| crystal | system | functional | quantum tunnelling correction factor at 100 °C from the Eckart model for the highest transition state | quantum tunnelling correction factor at 200 °C from the Eckart model for the highest transition state | quantum tunnelling correction factor at 300 °C from the Eckart model for the highest transition state | quantum tunnelling correction factor at 400 °C from the Eckart model for the highest transition state |
|---|---|---|---|---|---|---|
| gas-phase ligand exchange NbH3Cp2 + SiH2Cl2 → NbH2Cp2Cl + SiH3Cl | - | ωB97M-V//ωB97X-D3(BJ) | 1 | 1 | 1 | 1 |
| gas-phase protolysis Pt(MeCp)(CH3)2F + HF → Pt(MeCp)(CH3)F2 + CH4 | - | ωB97M-V//ωB97X-D3(BJ) | 1.3 | 1.2 | 1.1 | 1.1 |
| protonolysis reaction NbF5(g) + CH3SH(g) → Nb(CH3S)F4(g) + HF(g) | - | ωB97M-V//ωB97X-D3(BJ) | 1 | 1 | 1 | 1 |
| protonolysis reaction SnCl4(g) + H2O2(g) → Sn(OOH)Cl3(g) + HCl(g) | - | ωB97M-V//ωB97X-D3(BJ) | 1.2 | 1.1 | 1.1 | 1.1 |
| gas-phase silylation Cu(P(CH3)3)(acac) + Si2H6 → Cu(P(CH3)3)(SiH3) + SiH3OC(CH3)(CHC(CH3)(O)) | acac: acetylacetonate | ωB97M-V//ωB97X-D3(BJ) | 1 | 1 | 1 | 1 |
| gas-phase protolysis WH2Cp2 + H2O2 → WH(OOH)Cp2 + H2 | - | ωB97M-V//ωB97X-D3(BJ) | 1.7 | 1.4 | 1.2 | 1.2 |
| gas-phase addition MoO2Br2 + SiCl(CH3)3 → MoO(Si(CH3)3(O))Br2Cl | - | ωB97M-V//ωB97X-D3(BJ) | 1 | 1 | 1 | 1 |
| gas-phase silylation Hf(N(CH3)2)3Cp + Si2H6 → Hf(N(CH3)2)2(SiH3)Cp + SiH3N(CH3)2 | - | ωB97M-V//ωB97X-D3(BJ) | 1 | 1 | 1 | 1 |
| gas-phase abstraction Ru(cymene)(tmm) + F → Ru(cyclo[C(CH(CH3)2)CHCHC(CH2)CHCH])(tmm) + HF | cymene: p-cymene, tmm: trimethylenemethane | ωB97M-V//ωB97X-D3(BJ) | 1 | 1 | 1 | 1 |
| gas-phase ligand exchange TaCp(CO)4 + AlH3 → TaH(CO)4 + AlH2Cp | - | ωB97M-V//ωB97X-D3(BJ) | 1 | 1 | 1 | 1 |
| the gas-phase protolysis IrF5I + HI → IrF4I2 + HF | - | ωB97M-V//ωB97X-D3(BJ) | 1 | 1 | 1 | 1 |
| gas-phase oxidative addition of HI to RuCl2(CO)2 to form RuHCl2I(CO)2 | - | ωB97M-V//ωB97X-D3(BJ) | 1.4 | 1.3 | 1.2 | 1.1 |